{"formula": "FeTa2", "sg": "I4/mmm, #139", "xc": "r2SCAN", "μ_Ta [Bohr magnetons]": -0.26, "μ_Fe [Bohr magnetons]": 1.80}
{"formula": "TiRhIrCu", "sg": "Pmmm", "xc": "r2SCAN", "μ_Ti [Bohr magnetons]": -0.05, "μ_Rh [Bohr magnetons]": 0.15, "μ_Ir [Bohr magnetons]": 0.15, "μ_Cu [Bohr magnetons]": 0.07}
{"formula": "NpNiAgO6", "sg": "P-31c, #163", "xc": "r2SCAN+U", "μ_Ag [Bohr magnetons]": -0.55, "μ_Ni [Bohr magnetons]": 1.41, "μ_Np [Bohr magnetons]": 0.03, "μ_O [Bohr magnetons]": -0.14}
{"formula": "Na3CoGa3O8", "sg": "R-3m", "xc": "r2SCAN+U", "μ_Co [Bohr magnetons]": 1.08}
{"formula": "RhY3", "sg": "Cmcm, #63", "xc": "r2SCAN", "μ_Rh [Bohr magnetons]": 0.05}
{"formula": "NiRh2", "sg": "Immm", "xc": "r2SCAN", "μ_Ni [Bohr magnetons]": 0.82, "μ_Rh [Bohr magnetons]": 0.48}
{"formula": "CoFe2ScC", "sg": "P4/mmm, #123", "xc": "r2SCAN", "μ_Sc [Bohr magnetons]": -0.10, "μ_Co [Bohr magnetons]": 1.44}
{"formula": "Al3MnTi4", "sg": "P4/mmm, #123", "xc": "r2SCAN", "μ_Mn [Bohr magnetons]": -0.23}